First-principles data

crystal  case  functional  remark  result
RhO(CH2CHCHCH2)* dissociation to Rh(CH2CHCHCH2)* + O* at the (111) surface of rhodium  -  rev-vdW-DF2  this method puts whole depositions too far uphill  ΔrE for separately adsorbed species -0.16 eV
otherwise H-terminated Si(111)  band of the rock of PH2 bonded to Si (one mode per cell) at the reacting site after the step PH3(g) → PH2* + H* (at two neighbouring top atoms (bare Si and bare Si)), 1.2 nm² cell  rev-vdW-DF2  not checked against measurements; the product may have lower forms  IR band intensity per simulation cell (electric field along the surface normal) 0.0 km/mol
substitutional Pd on the Ta site in amorphous Ta36Si14N50  mean over sites  PBEsol on r2SCAN geometries  not checked against measurements; a learned potential made the glass; the glass settled further at some sites; some hops differ from the host atom's; only 1 site gave a value; sites were chosen for an easy hop of the host's atom  attractive interaction energy with a neighbouring Ta vacancy (negative if repulsive) -0.73 eV; vacancy-mechanism activation energy referenced to Ta self-diffusion, ΔEm − Eb with Eb positive for attraction 0.21 eV
a single C adatom on bare α-Al2O3(0001)  -  r2SCAN+rVV10  -  distance to the closest O atom at the energetically most favorable site 1.43 Å; height h at the preferred adsorption site, above the top atom of the clean surface 1.34 Å; net atomic charge from Bader analysis at the most stable site -0.18 e; adatom local spin magnetic moment, magnitude, by Hirshfeld analysis at the energetically most favorable site 0.01 μB
electron-attachment-induced fragmentation of vapor-phase SOBr2 into SOBr⁻ and neutral Br  -  PBE0-D3(BJ)//ωB97X-D3(BJ)  not checked against measurements; a ground state's spin is unsure  thermochemical threshold at 0 K -0.27 eV
SiMe3(NHSiMe3) adsorbed on a free monolayer of MoS2  coverage 0.72 per nm², intact  r2SCAN+rVV10  -  deformation energy of the substrate 0.00 eV; adsorbate distortion energy 0.04 eV; interaction energy of the deformed adsorbate and surface -0.55 eV; nonlocal vdW term of the adsorption energy -0.46 eV
amorphous Ta2O5 surface with an OH density of 4.7 nm⁻²  tetrakis(dimethylamido)hafnium adsorbed on a full inhibitor layer of ethanol (bound by EtOH + OH* → C2H5O* + H2O; 4.7 per nm²), 1.27 nm² cell  r2SCAN+rVV10  not checked against measurements; one patch of a glass that a learned potential made; the slab has a lower form  ΔE_ads for the molecularly adsorbed state (negative = stable) -1.43 eV
tungsten (110) surface with adsorbed N(CH3)2  1.14 nm² cell  r2SCAN+rVV10//rev-vdW-DF2  lies above a mixture of thinner and denser layers in rev-vdW-DF2  mean energy of formation per adspecies at a surface density of 4.4 nm⁻², relative to CH4(g), NH3(g) and H2(g) 0.86 eV
isolated Ca⁰–Cr⁰ atom pair  lowest electronic state found, relative to the separate atoms  scalar-relativistic ωB97M-V  not checked against measurements  V(r = 1.8 Å) 3.555 eV; V(r = 2 Å) 2.290 eV; V(r = 2.2 Å) 1.104 eV; V(r = 2.4 Å) 0.330 eV; V(r = 2.6 Å) -0.120 eV
gas-phase dissociative electron attachment e⁻ + GeMe3(SiCl3) → GeMe2(SiCl3)⁻ + CH3  -  ωB97M-V//ωB97X-D3(BJ)  not checked against measurements  thermochemical threshold at 0 K 0.92 eV
gas-phase dissociative ionization e⁻ + P(vinyl)3 → P(vinyl)2⁺ + C2H3 + 2 e⁻  -  CCSD(T)//ωB97X-D3(BJ)  not checked against measurements  thermochemical threshold at 0 K 10.64 eV
SiH2CH3 adsorbed on the Si-terminated (112) surface of tetragonal MoSi2  -  rev-vdW-DF2  -  nearest-neighbor distance from adsorbate Si to surface Si 2.35 Å; d_C–H of the adsorbed species 1.10 Å; d_C–Si of the adsorbed species 1.88 Å; d_Si–H of the adsorbed species 1.50 Å